DFT-HSE06 run on In4AlN3P2 (Cm) finished: formation enthalpy = -0.16 eV per atom
DFT-HSE06 run on AgCu2Ga5 (No. 8), on the lattice of AgCu2Al5 finished: calculated bandgap = 0.00 eV
DFT-HSE06 run on Ti4Mn2Ir4NiPtAl4 (No. 121) finished: DOS within ~0.4 eV of EF = 0.180 states/eV per atom
PET-OMat-S (machine-learned potential) run on Hg4Zn4SeSTe6 (No. 1), +1.2% biaxial strain in the (001) plane finished: strain energy = 1.761 meV/atom, mean in-plane stress σ∥ (positive = tensile) = 0.778 GPa